Formula	Case	Functional	Result
an isolated pair of neutral N and S atoms	lowest electronic state found, spin-unrestricted	scalar-relativistic r²SCAN	total spin squared ⟨S²⟩ at an interatomic distance of 0.35 Å 0.76; total spin squared ⟨S²⟩ at an interatomic distance of 0.4 Å 0.76; total spin squared ⟨S²⟩ at an interatomic distance of 0.45 Å 0.76; total spin squared ⟨S²⟩ at an interatomic distance of 0.5 Å 0.76; total spin squared ⟨S²⟩ at an interatomic distance of 0.6 Å 0.76; total spin squared ⟨S²⟩ at an interatomic distance of 0.7 Å 3.75
an isolated pair of neutral K and Zr atoms	lowest electronic state found, spin-unrestricted	scalar-relativistic r²SCAN	total spin squared ⟨S²⟩ at an interatomic distance of 1.2 Å 8.76; total spin squared ⟨S²⟩ at an interatomic distance of 1.3 Å 3.76; total spin squared ⟨S²⟩ at an interatomic distance of 1.4 Å 3.87; total spin squared ⟨S²⟩ at an interatomic distance of 1.5 Å 3.77; total spin squared ⟨S²⟩ at an interatomic distance of 1.6 Å 3.77; total spin squared ⟨S²⟩ at an interatomic distance of 1.8 Å 3.78
K + As system (two neutral atoms in free space)	lowest electronic state found, unrestricted calculation	scalar-relativistic r²SCAN	total spin squared ⟨S²⟩ at an interatomic distance of 1.1 Å 0.00; total spin squared ⟨S²⟩ at an interatomic distance of 1.2 Å 0.00; total spin squared ⟨S²⟩ at an interatomic distance of 1.3 Å 0.00; total spin squared ⟨S²⟩ at an interatomic distance of 1.4 Å 0.00; total spin squared ⟨S²⟩ at an interatomic distance of 1.5 Å 0.00; total spin squared ⟨S²⟩ at an interatomic distance of 1.6 Å 0.00
K + Tc system (two neutral atoms in free space)	lowest electronic state found, unrestricted calculation	scalar-relativistic r²SCAN	total spin squared ⟨S²⟩ at an interatomic distance of 0.6 Å 0.00; total spin squared ⟨S²⟩ at an interatomic distance of 0.7 Å 0.00; total spin squared ⟨S²⟩ at an interatomic distance of 0.8 Å 0.00; total spin squared ⟨S²⟩ at an interatomic distance of 0.9 Å 0.00; total spin squared ⟨S²⟩ at an interatomic distance of 1 Å 2.01; total spin squared ⟨S²⟩ at an interatomic distance of 1.1 Å 2.01
an isolated pair of neutral Mg and Re atoms	lowest electronic state found, spin-unrestricted	scalar-relativistic r²SCAN	total spin squared ⟨S²⟩ at an interatomic distance of 2 Å 4.11; total spin squared ⟨S²⟩ at an interatomic distance of 2.2 Å 8.82; total spin squared ⟨S²⟩ at an interatomic distance of 2.4 Å 8.86; total spin squared ⟨S²⟩ at an interatomic distance of 2.6 Å 8.90
an isolated pair of neutral Sc and As atoms	lowest electronic state found, spin-unrestricted	scalar-relativistic r²SCAN	total spin squared ⟨S²⟩ at an interatomic distance of 1.2 Å 2.00; total spin squared ⟨S²⟩ at an interatomic distance of 1.3 Å 2.00; total spin squared ⟨S²⟩ at an interatomic distance of 1.4 Å 2.00; total spin squared ⟨S²⟩ at an interatomic distance of 1.5 Å 2.00; total spin squared ⟨S²⟩ at an interatomic distance of 1.6 Å 2.00; total spin squared ⟨S²⟩ at an interatomic distance of 1.8 Å 0.10
B + Ta system (two neutral atoms in free space)	lowest electronic state found, unrestricted calculation	scalar-relativistic r²SCAN	total spin squared ⟨S²⟩ at an interatomic distance of 1.6 Å 2.02; total spin squared ⟨S²⟩ at an interatomic distance of 1.8 Å 6.02
Co + Mo system (two neutral atoms in free space)	lowest electronic state found, unrestricted calculation	scalar-relativistic r²SCAN	total spin squared ⟨S²⟩ at an interatomic distance of 0.25 Å 0.75; total spin squared ⟨S²⟩ at an interatomic distance of 0.3 Å 0.76; total spin squared ⟨S²⟩ at an interatomic distance of 0.35 Å 0.76; total spin squared ⟨S²⟩ at an interatomic distance of 0.4 Å 0.76; total spin squared ⟨S²⟩ at an interatomic distance of 0.45 Å 0.76; total spin squared ⟨S²⟩ at an interatomic distance of 0.5 Å 0.76
an isolated pair of neutral S and Se atoms	lowest electronic state found, spin-unrestricted	scalar-relativistic r²SCAN	total spin squared ⟨S²⟩ at an interatomic distance of 1.8 Å 2.01; total spin squared ⟨S²⟩ at an interatomic distance of 2 Å 2.01
Ba + Pb system (two neutral atoms in free space)	lowest electronic state found, unrestricted calculation	scalar-relativistic r²SCAN	total spin squared ⟨S²⟩ at an interatomic distance of 1.5 Å 0.00; total spin squared ⟨S²⟩ at an interatomic distance of 1.6 Å 0.00; total spin squared ⟨S²⟩ at an interatomic distance of 1.8 Å 0.00; total spin squared ⟨S²⟩ at an interatomic distance of 2 Å 0.00; total spin squared ⟨S²⟩ at an interatomic distance of 2.2 Å 0.00; total spin squared ⟨S²⟩ at an interatomic distance of 2.4 Å 0.00
Si + Br system (two neutral atoms in free space)	lowest electronic state found, unrestricted calculation	scalar-relativistic r²SCAN	total spin squared ⟨S²⟩ at an interatomic distance of 1.1 Å 0.77; total spin squared ⟨S²⟩ at an interatomic distance of 1.2 Å 0.76; total spin squared ⟨S²⟩ at an interatomic distance of 1.3 Å 0.76; total spin squared ⟨S²⟩ at an interatomic distance of 1.4 Å 0.76; total spin squared ⟨S²⟩ at an interatomic distance of 1.5 Å 0.76; total spin squared ⟨S²⟩ at an interatomic distance of 1.6 Å 0.76
an isolated pair of neutral Na and Cd atoms	lowest electronic state found, spin-unrestricted	scalar-relativistic r²SCAN	total spin squared ⟨S²⟩ at an interatomic distance of 3 Å 0.76
an isolated pair of neutral Fe and Ag atoms	lowest electronic state found, spin-unrestricted	scalar-relativistic r²SCAN	total spin squared ⟨S²⟩ at an interatomic distance of 0.3 Å 1.07; total spin squared ⟨S²⟩ at an interatomic distance of 0.35 Å 0.76; total spin squared ⟨S²⟩ at an interatomic distance of 0.4 Å 0.76; total spin squared ⟨S²⟩ at an interatomic distance of 0.45 Å 0.77; total spin squared ⟨S²⟩ at an interatomic distance of 0.5 Å 3.76; total spin squared ⟨S²⟩ at an interatomic distance of 0.6 Å 3.76
Ti + La system (two neutral atoms in free space)	lowest electronic state found, unrestricted calculation	scalar-relativistic r²SCAN	total spin squared ⟨S²⟩ at an interatomic distance of 0.3 Å 0.76; total spin squared ⟨S²⟩ at an interatomic distance of 0.35 Å 0.75; total spin squared ⟨S²⟩ at an interatomic distance of 0.4 Å 0.86; total spin squared ⟨S²⟩ at an interatomic distance of 0.45 Å 4.16; total spin squared ⟨S²⟩ at an interatomic distance of 0.5 Å 0.76; total spin squared ⟨S²⟩ at an interatomic distance of 0.6 Å 0.75
Ti + Ba system (two neutral atoms in free space)	lowest electronic state found, unrestricted calculation	scalar-relativistic r²SCAN	total spin squared ⟨S²⟩ at an interatomic distance of 0.7 Å 0.00; total spin squared ⟨S²⟩ at an interatomic distance of 0.8 Å 0.00; total spin squared ⟨S²⟩ at an interatomic distance of 0.9 Å 0.00; total spin squared ⟨S²⟩ at an interatomic distance of 1 Å 2.02; total spin squared ⟨S²⟩ at an interatomic distance of 1.1 Å 2.01; total spin squared ⟨S²⟩ at an interatomic distance of 1.2 Å 6.01
an isolated pair of neutral Ge and In atoms	lowest electronic state found, spin-unrestricted	scalar-relativistic r²SCAN	total spin squared ⟨S²⟩ at an interatomic distance of 0.8 Å 0.75; total spin squared ⟨S²⟩ at an interatomic distance of 0.9 Å 0.76; total spin squared ⟨S²⟩ at an interatomic distance of 1 Å 0.76; total spin squared ⟨S²⟩ at an interatomic distance of 1.1 Å 0.76; total spin squared ⟨S²⟩ at an interatomic distance of 1.2 Å 0.76; total spin squared ⟨S²⟩ at an interatomic distance of 1.3 Å 0.76
Ca + Cs system (two neutral atoms in free space)	lowest electronic state found, unrestricted calculation	scalar-relativistic r²SCAN	total spin squared ⟨S²⟩ at an interatomic distance of 0.25 Å 0.76; total spin squared ⟨S²⟩ at an interatomic distance of 0.3 Å 1.76; total spin squared ⟨S²⟩ at an interatomic distance of 0.35 Å 3.76; total spin squared ⟨S²⟩ at an interatomic distance of 0.4 Å 0.76; total spin squared ⟨S²⟩ at an interatomic distance of 0.45 Å 0.76; total spin squared ⟨S²⟩ at an interatomic distance of 0.5 Å 0.76
S + Sc system (two neutral atoms in free space)	lowest electronic state found, unrestricted calculation	scalar-relativistic r²SCAN	total spin squared ⟨S²⟩ at an interatomic distance of 0.45 Å 0.76; total spin squared ⟨S²⟩ at an interatomic distance of 0.5 Å 0.84; total spin squared ⟨S²⟩ at an interatomic distance of 0.6 Å 3.76; total spin squared ⟨S²⟩ at an interatomic distance of 0.7 Å 8.76; total spin squared ⟨S²⟩ at an interatomic distance of 0.8 Å 3.76; total spin squared ⟨S²⟩ at an interatomic distance of 0.9 Å 3.75
O + Pt system (two neutral atoms in free space)	lowest electronic state found, unrestricted calculation	scalar-relativistic r²SCAN	total spin squared ⟨S²⟩ at an interatomic distance of 1.1 Å 2.01; total spin squared ⟨S²⟩ at an interatomic distance of 1.2 Å 2.02; total spin squared ⟨S²⟩ at an interatomic distance of 1.3 Å 2.02; total spin squared ⟨S²⟩ at an interatomic distance of 1.4 Å 2.03; total spin squared ⟨S²⟩ at an interatomic distance of 1.5 Å 2.03
Li + Ag system (two neutral atoms in free space)	lowest electronic state found, unrestricted calculation	scalar-relativistic r²SCAN	total spin squared ⟨S²⟩ at an interatomic distance of 0.1 Å 2.00; total spin squared ⟨S²⟩ at an interatomic distance of 0.125 Å 2.00; total spin squared ⟨S²⟩ at an interatomic distance of 0.15 Å 2.00; total spin squared ⟨S²⟩ at an interatomic distance of 0.2 Å 2.00; total spin squared ⟨S²⟩ at an interatomic distance of 0.25 Å 0.00; total spin squared ⟨S²⟩ at an interatomic distance of 0.3 Å 0.00
Ar + Rh system (two neutral atoms in free space)	lowest electronic state found, unrestricted calculation	scalar-relativistic r²SCAN	total spin squared ⟨S²⟩ at an interatomic distance of 2 Å 0.77; total spin squared ⟨S²⟩ at an interatomic distance of 2.2 Å 0.88; total spin squared ⟨S²⟩ at an interatomic distance of 2.4 Å 1.16; total spin squared ⟨S²⟩ at an interatomic distance of 2.6 Å 3.75; total spin squared ⟨S²⟩ at an interatomic distance of 2.8 Å 3.75; total spin squared ⟨S²⟩ at an interatomic distance of 3 Å 3.75
Fe + Cd system (two neutral atoms in free space)	lowest electronic state found, unrestricted calculation	scalar-relativistic r²SCAN	total spin squared ⟨S²⟩ at an interatomic distance of 0.7 Å 0.00; total spin squared ⟨S²⟩ at an interatomic distance of 0.8 Å 0.00; total spin squared ⟨S²⟩ at an interatomic distance of 0.9 Å 0.00; total spin squared ⟨S²⟩ at an interatomic distance of 1 Å 6.01; total spin squared ⟨S²⟩ at an interatomic distance of 1.1 Å 6.01; total spin squared ⟨S²⟩ at an interatomic distance of 1.2 Å 6.01
Ca + Pb system (two neutral atoms in free space)	lowest electronic state found, unrestricted calculation	scalar-relativistic r²SCAN	total spin squared ⟨S²⟩ at an interatomic distance of 0.7 Å 6.01; total spin squared ⟨S²⟩ at an interatomic distance of 0.8 Å 6.01; total spin squared ⟨S²⟩ at an interatomic distance of 0.9 Å 2.01; total spin squared ⟨S²⟩ at an interatomic distance of 1 Å 2.01; total spin squared ⟨S²⟩ at an interatomic distance of 1.1 Å 0.00; total spin squared ⟨S²⟩ at an interatomic distance of 1.2 Å 0.00
Se + Ag system (two neutral atoms in free space)	lowest electronic state found, unrestricted calculation	scalar-relativistic r²SCAN	total spin squared ⟨S²⟩ at an interatomic distance of 0.3 Å 0.75; total spin squared ⟨S²⟩ at an interatomic distance of 0.35 Å 1.75; total spin squared ⟨S²⟩ at an interatomic distance of 0.4 Å 0.75; total spin squared ⟨S²⟩ at an interatomic distance of 0.45 Å 0.75; total spin squared ⟨S²⟩ at an interatomic distance of 0.5 Å 0.75; total spin squared ⟨S²⟩ at an interatomic distance of 0.6 Å 0.76